r²SCAN gives the strontium nickel tin nitride Sr2Ni2Sn2N (#12) a shear modulus of 23.6 GPa, a Young's modulus of 61.0 GPa, a Poisson ratio of 0.29, a density of 5.97 g/cm³, a hydrostatic bulk modulus of 41.0 GPa and a universal anisotropy index of 2.5.

r2SCAN+rVV10 gives C15H22O (#4) a shear modulus of 4.7 GPa, a Young's modulus of 12.4 GPa, a Poisson ratio of 0.33, a density of 1.20 g/cm³, a hydrostatic bulk modulus of 11.7 GPa and a universal anisotropy index of 0.62.

r²SCAN predicts that intermetallic Sc4TiAl3 (#123) has a shear modulus of 50.0 GPa, a Young's modulus of 124 GPa, a Poisson ratio of 0.24, a density of 3.23 g/cm³, a hydrostatic bulk modulus of 79.7 GPa and a universal anisotropy index of 2.5.

r2SCAN+rVV10 predicts that the magnesium mercury cadmium selenide MgHgCd2Se4 (#121) has a shear modulus of 14.6 GPa, a Young's modulus of 40.0 GPa, a Poisson ratio of 0.37, a density of 5.69 g/cm³, a hydrostatic bulk modulus of 52.7 GPa and a universal anisotropy index of 1.3.

r²SCAN gives the hafnium nickel phosphide HfNiP2 (#129) a shear modulus of 83.7 GPa, a Young's modulus of 216 GPa, a Poisson ratio of 0.29, a density of 8.78 g/cm³, a hydrostatic bulk modulus of 169 GPa and a universal anisotropy index of 0.06.

r²SCAN gives Rh2SnBi (Pmc21) a shear modulus of 53.9 GPa, a Young's modulus of 142 GPa, a Poisson ratio of 0.32, a density of 11.3 g/cm³, a hydrostatic bulk modulus of 123 GPa and a universal anisotropy index of 0.92.

r²SCAN predicts that the strontium platinum germanide SrPt3Ge (#107) has a shear modulus of 46.2 GPa, a Young's modulus of 124 GPa, a Poisson ratio of 0.35, a density of 12.8 g/cm³, a hydrostatic bulk modulus of 133 GPa and a universal anisotropy index of 0.08.

r²SCAN gives intermetallic Ti5In2Al (#139) a shear modulus of 52.9 GPa, a Young's modulus of 136 GPa, a Poisson ratio of 0.28, a density of 5.72 g/cm³, a hydrostatic bulk modulus of 105 GPa and a universal anisotropy index of 3.0.

r²SCAN gives intermetallic BaMgPdZn (#160) a shear modulus of 14.1 GPa, a Young's modulus of 38.0 GPa, a Poisson ratio of 0.34, a density of 5.22 g/cm³, a hydrostatic bulk modulus of 39.6 GPa and a universal anisotropy index of 1.4.

r²SCAN gives the hafnium zirconium phosphide HfZrP2 (#164) a shear modulus of 87.7 GPa, a Young's modulus of 219 GPa, a Poisson ratio of 0.25, a density of 7.51 g/cm³, a hydrostatic bulk modulus of 146 GPa and a universal anisotropy index of 0.61.

r2SCAN+rVV10 gives the cesium gadolinium silver selenide CsGd2Ag3Se5 (#63) a shear modulus of 22.8 GPa, a Young's modulus of 59.0 GPa, a Poisson ratio of 0.29, a density of 6.70 g/cm³, a hydrostatic bulk modulus of 47.7 GPa and a universal anisotropy index of 0.31.

r2SCAN+U gives YCoB5O10 (#14) a shear modulus of 67.3 GPa, a Young's modulus of 178 GPa, a Poisson ratio of 0.32, a density of 3.96 g/cm³, a hydrostatic bulk modulus of 159 GPa and a universal anisotropy index of 0.75.

r²SCAN gives KYP4O12 (C2/c) a shear modulus of 32.0 GPa, a Young's modulus of 75.0 GPa, a Poisson ratio of 0.17, a density of 3.14 g/cm³, a hydrostatic bulk modulus of 36.7 GPa and a universal anisotropy index of 0.51.

When ZnTi1.5O4 (alloy, spinel, Fd-3m) is measured, the density is 4.52 g/cm³ (X-ray density). r²SCAN gives the zinc titanium oxide Zn2Ti3O8 (#166) a shear modulus of 59.8 GPa, a Young's modulus of 159 GPa, a Poisson ratio of 0.33, a density of 4.61 g/cm³, a hydrostatic bulk modulus of 149 GPa and a universal anisotropy index of 2.9.

r2SCAN+rVV10 predicts that Cu(BF4)2 (C2/m) has a shear modulus of 9.6 GPa, a Young's modulus of 24.5 GPa, a Poisson ratio of 0.28, a density of 3.14 g/cm³, a hydrostatic bulk modulus of 14.6 GPa and a universal anisotropy index of 3.0.

r²SCAN gives intermetallic Cu5Sn (#12) a shear modulus of 37.1 GPa, a Young's modulus of 102 GPa, a Poisson ratio of 0.38, a density of 9.19 g/cm³, a hydrostatic bulk modulus of 136 GPa and a universal anisotropy index of 3.1.